Calculated properties

| Formula | Case | Theory | Smallest N bond length, most stable domain-wall configuration [Å] | Bader partial charge of the nitrogen atom at its most favorable site at the domain wall [e] | Shortest bond length of N in the energetically favoured domain [Å] | Bader charge on N in the energetically favoured domain [e] |
|---|---|---|---|---|---|---|
| N_O at the 180° domain wall on (010) in polar orthorhombic HfO2 (space group Pca2_1) | with the tetragonal pattern reversed and the polar layers in register, which is locally Pbca, at -2% biaxial strain across the polar axis, charge -1, defect at (0.25, 0.75, 0.25) of the non-polar parent's cell, 3-fold O site, one defect per 52 Å² of wall | r²SCAN+rVV10 | 1.98 | -1.70 | 1.97 | -1.70 |